Computed values

Formula & Space group & System & Method & Remark & Electron effective mass m* [mₑ] & observed \\
\hline
CI2Se4 & Pna2_1, no. 33 & at 2 GPa & r2SCAN+D3(BJ) & - & 0.42 & - \\
LaCoH6 & R-3m, no. 166 & - & r2SCAN & - & 0.74 & - \\
Ba3Ti2O7 & Imm2, no. 44 & -3% biaxial strain in the (010) plane & LDA+U & - & 0.65 & - \\
YSiO & R-3m & - & PBEsol & doubtful & 0.71 & - \\
SNF3 & Pnma, no. 62 & at 4 GPa & r2SCAN & - & 0.74 & - \\
CaSnSeO6 & P312, no. 149 & - & PBEsol & - & 0.46 & - \\
CSe2 & Pbcn & - & rVV10 & doubtful & 0.97 & - \\
RbYIn2Br6 & R3, no. 146 & - & vdW-DF-cx & - & 2.05 & - \\
ordered Hg0.25Cd0.75Te0.25Se0.75 & R3m, no. 160 & - & HSE06 & - & 0.08 & - \\
neon & Im-3m, no. 229 & +3% biaxial strain in the (001) plane & GLLB-SC & - & 0.82 & unstrained Ne (solid, Fm-3m): electron mass 0.5 m_e (from Wannier series of Xe impurity, impurity exciton spectra) \\
HgMg2Te3 & Imm2, no. 44 & - & SG4 & - & 0.12 & - \\
MgGaF5 & C2/c, no. 15 & - & PBEsol & - & 0.55 & - \\
C3HClTe3 & P2_1/c, no. 14 & at 2 GPa & r2SCAN+rVV10+SOC & - & 1.02 & - \\
Na2ZnTiTe4 & I-4, no. 82 & - & HSE06 & - & 0.64 & - \\
Mg2AsBiO6 & R3, no. 146 & on the lattice of Mg2ScBiO6 & LDA & - & 0.75 & - \\
hafnium dioxide & Pbcn, no. 60 & +0.75% uniaxial strain along [001] & HSE06 & - & 0.93 & - \\